DFT results

We ran DFT (LDA) on BInP$_{2}$ (#160) and found that its incompressibility is 91 GPa. When InPb (Pm-3m) is calculated with DFT (PBE), the average DOS within approximately ±0.2 eV of the Fermi level is 0.503 states/eV per atom, the Fermi-surface average of v$_{F}$ is 12.89 10⁵ m/s, the elastic stiffness c11 is 35.47 GPa, the elastic stiffness c12 is 39.83 GPa and the elastic stiffness c44 is 12.12 GPa. When SSe$_{2}$Sn$_{4}$Te (#6) is calculated with rev-vdW-DF2, the ρ is 5.856 g cm⁻³, the average nearest-neighbor distance is 2.764 Å, the a is 4.571 Å, the unit cell dimension b is 4.213 Å, the cell length c is 11.67 Å and the angle between the a and c axes of the conventional cell is 90.38 deg. We ran PBE+D3(BJ) on MoS$_{2}$Se$_{2}$W (#156) (+2% biaxial strain in the (0001) plane) and found that its strain energy is 11.23 meV atom⁻¹ and its ⟨σ$_{∥}$⟩ (tension positive) is 4.809 GPa. We ran DFT (PBE) on O$_{8}$Ru$_{3}$Ti (#71) and found that its V/N is 10.7 A^3/atom. When TiMo3C4 (P3m1) is calculated with DFT (LDA), the E$_{form}$ is 0.05 eV per atom. When Ru$_{5}$Ti$_{3}$ (#229) is calculated with DFT (r2SCAN), the total magnetic moment per atom is 0.29 μ_B/atom. We ran DFT (PBEsol) on NaSrHg2 (Fm-3m) and found that its V/N is 27.7 A^3/atom. When AlLiNb$_{2}$O$_{6}$ (#25) is calculated with DFT (r2SCAN), the average DOS within approximately ±0.2 eV of the Fermi level is 0.342 states/eV per atom. When Hf$_{2}$N (dihafnium nitride) (#136) (-2.4% biaxial strain in the (110) plane) is calculated with PET-OMat-S (machine-learned potential), the V/N is 15.1 A^3/atom. When LaPtSi (#109) is calculated with DFT (PBEsol), the average DOS within approximately ±0.2 eV of the Fermi level is 0.662 states/eV per atom. We ran DFT (PBE) on MoO$_{12}$Re$_{3}$ (#229) (remark: doubtful) and found that its average DOS within approximately ±0.4 eV of the Fermi level is 0.189 states/eV per atom. When NaInTe2 (I4/mcm) (at 1 GPa) is calculated with DFT (r2SCAN), the CBM effective mass is 0.24 mₑ. When rutile GeO2 (P42/mnm) (+0.75% biaxial strain in the (001) plane) is calculated with rigid-ion Morse (force field), the strain energy is 1.596 meV atom⁻¹ and the ⟨σ$_{∥}$⟩ (tension positive) is 3.573 GPa. When Rb2O6IBr (R3m) (+1.5% biaxial strain in the (10-10) plane) is calculated with PET-OMat-S+D3(BJ) (machine-learned potential), the V/N is 19.0 A^3/atom. We ran r²SCAN+D3(BJ) on MoSeS (molybdenum sulfoselenide) (#164) (+0.8% biaxial strain in the (0001) plane) and found that its out-of-plane strain ε$_{⊥}$ for the (0001) orientation is -0.322 %. When Pt2ZnSn (F-43m) (at 12 GPa) is calculated with DFT (PBEsol) (remark: without LO-TO splitting), the highest optical phonon frequency at Γ is 186 cm-1. When Cl$_{6}$Cs$_{2}$InLi (#123) (+2.4% uniaxial strain along [110]) is calculated with PET-MAD-S 1.6+D3(BJ) (machine-learned potential), the strain energy is 2.045 meV atom⁻¹ and the longitudinal stress in uniaxial tension (+) or compression (−) is 0.968 GPa. We ran DFT (LDA) on a 2D sheet of InS (indium(II) sulfide) (-1% biaxial strain in its plane) and found that its ionization potential (IP) is 5.93 eV. We ran PET-MAD-S 1.6 (machine-learned potential) on Mg$_{4}$O$_{9}$Sb$_{2}$ (#165) and found that its elastic stiffness c44 is 89.29 GPa, its Voigt-Reuss-Hill Poisson ratio ν$_{VRH}$ is 0.248, its longitudinal wave velocity of the polycrystalline aggregate is 7.465 km/s, its v$_{t}$ (polycrystal) is 4.321 km/s and its elastic Debye temperature θ$_{D}$ is 646.0 K. We ran TPSS on MoNb (#65) (-1.5% biaxial strain in the (100) plane) and found that its average DOS within approximately ±0.2 eV of the Fermi level is 0.625 states/eV per atom and its Fermi-surface average of v$_{F}$ is 7.612 10⁵ m/s. When InF3 (R-3c) (at 5 GPa) is calculated with DFT (r2SCAN), the volume change is -11.40 %. When Hg3Se2Te (P3m1) (on the lattice of Cd3Se2Te) is calculated with DFT (PBEsol), the average nearest-neighbor distance is 2.669 Å and the Hg-site bond length averaged over the 4 nearest neighbours is 2.698 Å. We ran DFT (LDA) on L11 CuNi and found that its average DOS within approximately ±0.2 eV of the Fermi level is 0.802 states/eV per atom and its Fermi-surface average of v$_{F}$ is 3.643 10⁵ m/s.